HSE06 predicts that a defect pair of Mg replacing Al and Mg replacing Al in rhombohedral LAO (remark: the host may rearrange around Mg_Al–Mg_Al(0); a level of Mg_Al–Mg_Al may be missing) has a pairing energy (positive = bound) for neutral defects of 0.45 eV.
HSE06 predicts that a defect pair of P replacing Ge and Y replacing Ge in quartz-type germania (remark: the host may rearrange around P_Ge(-1); Y_Ge can rearrange into a lower defect) has a pairing energy (positive = bound) for Fermi energy at the conduction band edge of 0.97 eV.
HSE06 predicts that a defect pair of N replacing O and a missing O atom in α-quartz silicon dioxide has a pairing energy (positive = bound) for Fermi energy at mid-gap of 0.15 eV and a pairing energy (positive = bound) for Fermi energy at the conduction band edge of 0.10 eV.
HSE06 predicts that a defect pair of C replacing O and Si replacing Zr in monoclinic zirconium dioxide (remark: some electrons of Si_Zr(-2) may be the host's own) has a pairing energy (positive = bound) for Fermi energy at the conduction band edge of 0.03 eV.